{"formula": "reactant complex of the gas-phase ligand exchange AlH(CH3)2 + AlH(CH3)2 → AlH2(CH3) + Al(CH3)3", "case": "singlet", "xc": "r2SCAN-D4//ωB97X-D3(BJ)", "remark": "not checked against measurements", "H(298 K) − ΣH(free reactants, 298 K) [kJ mol⁻¹]": -154.0}
{"formula": "reactant-complex minimum on the gas-phase potential energy surface for the protolysis AlCl₃ + (CH₃)₂NNH₂ → Al(CH₃N(CH₃)NH)Cl₂ + HCl", "case": "singlet", "xc": "PBE0-D3(BJ)//ωB97X-D3(BJ)", "remark": "not checked against measurements", "H(298 K) − ΣH(free reactants, 298 K) [kJ mol⁻¹]": -178.9}
{"formula": "product adduct of MoOCl₃ and SiCl(OSiH₃)₃ resulting from the gas-phase reaction between MoOCl₄ and Si(OSiH₃)₃", "case": "doublet; second reactant: a molecular model of an E′ centre, which is a threefold Si with an unpaired electron; surface modeled: silica", "xc": "PBE0-D3(BJ)//ωB97X-D3(BJ)", "remark": "not checked against measurements", "H(298 K) − ΣH(free reactants, 298 K) [kJ mol⁻¹]": -335.7}
{"formula": "pre-reactive complex for gas-phase ligand exchange between InCl₃ and Al(CH₃)₃ to form In(CH₃)Cl₂ and Al(CH₃)₂Cl", "case": "singlet", "xc": "ωB97M-V//ωB97X-D3(BJ)", "remark": "not checked against measurements", "H(298 K) − ΣH(free reactants, 298 K) [kJ mol⁻¹]": -44.3}
{"formula": "pre-reactive complex for gas-phase ligand exchange between TaF₅ and SiH₂Cl₂ to form TaClF₄ and SiH₂ClF", "case": "singlet", "xc": "r2SCAN-D4//ωB97X-D3(BJ)", "remark": "not checked against measurements", "H(298 K) − ΣH(free reactants, 298 K) [kJ mol⁻¹]": -28.4}
{"formula": "product complex of the gas-phase reaction Si(CH3)3(N(CH3)2) + Si(OH)3(Si(OH)3) → Si(CH3)3(Si(OH)3) + Si(OH)3(N(CH3)2)", "case": "singlet; second reactant: a molecular model of an oxygen vacancy, which is an Si-Si bond; surface modeled: silica", "xc": "PW6B95-D3(BJ)//ωB97X-D3(BJ)", "remark": "not checked against measurements", "H(298 K) − ΣH(free reactants, 298 K) [kJ mol⁻¹]": -67.5}
{"formula": "product complex of the gas-phase protolysis MoF6 + (CH3)2NNH2 → Mo(CH3N(CH3)NH)F5 + HF", "case": "singlet", "xc": "r2SCAN-D4//ωB97X-D3(BJ)", "remark": "not checked against measurements", "H(298 K) − ΣH(free reactants, 298 K) [kJ mol⁻¹]": -82.6}
{"formula": "product complex of the gas-phase reaction HfCp2Cl2 + SiF(OH)(OSiH3)2 → Hf(OSiF(OSiH3)2)CpCl2 + CpH", "case": "singlet; second reactant: a molecular model of a silanol beside a fluoride; surface modeled: silica", "xc": "PBE0-D3(BJ)//ωB97X-D3(BJ)", "remark": "not checked against measurements", "H(298 K) − ΣH(free reactants, 298 K) [kJ mol⁻¹]": -48.4}
{"formula": "post-reaction complex of the ligand exchange HfF₄ + AlI₃ → HfF₃I + AlFI₂ in the gas phase", "case": "singlet", "xc": "PBE0-D3(BJ)//ωB97X-D3(BJ)", "remark": "not checked against measurements", "H(298 K) − ΣH(free reactants, 298 K) [kJ mol⁻¹]": -126.2}
{"formula": "the product complex of the gas-phase ligand exchange MoOCl3 + AlI3 → MoOCl2I + AlClI2", "case": "doublet", "xc": "PBE0-D3(BJ)//ωB97X-D3(BJ)", "remark": "not checked against measurements", "H(298 K) − ΣH(free reactants, 298 K) [kJ mol⁻¹]": -135.6}
{"formula": "the reactant complex of the gas-phase abstraction WF6 + H → WF5 + HF", "case": "doublet", "xc": "PBE0-D3(BJ)//ωB97X-D3(BJ)", "remark": "not checked against measurements; strong spin-orbit coupling is left out", "H(298 K) − ΣH(free reactants, 298 K) [kJ mol⁻¹]": 0.0}
{"formula": "reactant complex (RC) for Si(CH₃)₃(OCH₃) + Si(OH)(NH₂)₃ → Si(CH₃)₃(OSi(NH₂)₃) + CH₃OH (gas phase)", "case": "singlet; second reactant: a molecular model of a silanol on nitride; surface modeled: silicon nitride", "xc": "PBE0-D3(BJ)//ωB97X-D3(BJ)", "remark": "not checked against measurements", "H(298 K) − ΣH(free reactants, 298 K) [kJ mol⁻¹]": -31.0}
{"formula": "intermediate formed when ZrF₄ undergoes gas-phase ligand exchange with Al(CH₃)₃ to yield Zr(CH₃)F₃ and Al(CH₃)₂F", "case": "singlet, with both the old and the new bonds", "xc": "ωB97M-V//ωB97X-D3(BJ)", "remark": "not checked against measurements", "H(298 K) − ΣH(free reactants, 298 K) [kJ mol⁻¹]": -90.2}
{"formula": "product complex of the gas-phase silylation Nb((CH3)3CN)(N(CH3)2)3 + SiH4 → Nb((CH3)3CN)(N(CH3)2)2(SiH3) + HN(CH3)2", "case": "singlet", "xc": "r2SCAN-D4//ωB97X-D3(BJ)", "remark": "not checked against measurements", "H(298 K) − ΣH(free reactants, 298 K) [kJ mol⁻¹]": 13.6}
{"formula": "product complex of the gas-phase oxygen transfer MoO2Br2 + CO → MoOBr2 + CO2", "case": "singlet", "xc": "r2SCAN-D4//ωB97X-D3(BJ)", "remark": "not checked against measurements; spin-contaminated", "H(298 K) − ΣH(free reactants, 298 K) [kJ mol⁻¹]": 67.4}
{"formula": "reactant complex of the gas-phase reaction Hf(CH3O)(MeCp)2(CH3) + B(OH)(OSiH3)2 → Hf(OB(OSiH3)2)(CH3O)(MeCp)(CH3) + MeCpH", "case": "singlet; second reactant: a molecular model of boron's hydroxyl; surface modeled: silica; MeCpH: 1-methylcyclopentadiene", "xc": "r2SCAN-D4//ωB97X-D3(BJ)", "remark": "not checked against measurements", "H(298 K) − ΣH(free reactants, 298 K) [kJ mol⁻¹]": -57.4}
{"formula": "reactant complex of the gas-phase protolysis Rh(C2H4)2Cp + HCl → Rh(C2H4)2Cl + CpH", "case": "singlet", "xc": "PW6B95-D3(BJ)//ωB97X-D3(BJ)", "remark": "not checked against measurements", "H(298 K) − ΣH(free reactants, 298 K) [kJ mol⁻¹]": -28.3}
{"formula": "reactant complex of the gas-phase abstraction Rh(Me-amd)(CO)2 + H → Rh(CH3NC(CH3)NCH2)(CO)2 + H2", "case": "doublet; Me-amd: N,N'-dimethylacetamidinate", "xc": "PW6B95-D3(BJ)//ωB97X-D3(BJ)", "remark": "not checked against measurements", "H(298 K) − ΣH(free reactants, 298 K) [kJ mol⁻¹]": -103.7}
{"formula": "product complex of the gas-phase reaction Mo(N(CH3)2)4 + HOSiH2OSiH2OH → Mo(OSiH2OSiH2OH)(N(CH3)2)3 + HN(CH3)2", "case": "singlet; second reactant: a molecular model of a pair of neighbouring silanols; surface modeled: silica", "xc": "r2SCAN-D4//ωB97X-D3(BJ)", "remark": "not checked against measurements", "H(298 K) − ΣH(free reactants, 298 K) [kJ mol⁻¹]": -92.1}
{"formula": "product complex of the gas-phase silylation Ru(Me-amd)2(CO)2 + Si2H6 → Ru(Me-amd)(SiH3)(CO)2 + SiH3N(C(CH3)(NCH3))(CH3)", "case": "singlet; Me-amd: N,N'-dimethylacetamidinate", "xc": "ωB97M-V//ωB97X-D3(BJ)", "remark": "not checked against measurements", "H(298 K) − ΣH(free reactants, 298 K) [kJ mol⁻¹]": -117.6}
{"formula": "entrance complex for the Al(C₂H₄)(C₂H₅)₂ + H₂O abstraction channel of the gas-phase Al(C₂H₅)₃ + OH reaction", "case": "doublet", "xc": "PW6B95-D3(BJ)//ωB97X-D3(BJ)", "remark": "not checked against measurements", "H(298 K) − ΣH(free reactants, 298 K) [kJ mol⁻¹]": -263.2}
{"formula": "intermediate formed when H₂ oxidatively adds to RuH₂(PF₃)₃ in the gas phase to afford RuH₄(PF₃)₃", "case": "singlet, with both the old and the new bonds", "xc": "PBE0-D3(BJ)//ωB97X-D3(BJ)", "remark": "not checked against measurements", "H(298 K) − ΣH(free reactants, 298 K) [kJ mol⁻¹]": -90.1}
{"formula": "intermediate of the gas-phase reaction Ru(C2H5)Cp(CO)2 + SiCl(OSiH3)3 → RuCpCl(CO)2 + Si(OSiH3)3(CH2CH3)", "case": "singlet, whose only reacting bonds are the old Ru-C and the new Si-C; second reactant: a molecular model of a chloride; surface modeled: silica", "xc": "ωB97M-V//ωB97X-D3(BJ)", "remark": "not checked against measurements", "H(298 K) − ΣH(free reactants, 298 K) [kJ mol⁻¹]": 101.8}
{"formula": "reactant complex of the gas-phase abstraction Cu(acac)2 + CH3 → Cu(CH3C(O)CHC(CH2)O)(acac) + CH4", "case": "triplet; acac: acetylacetonate", "xc": "ωB97M-V//ωB97X-D3(BJ)", "remark": "not checked against measurements", "H(298 K) − ΣH(free reactants, 298 K) [kJ mol⁻¹]": -16.2}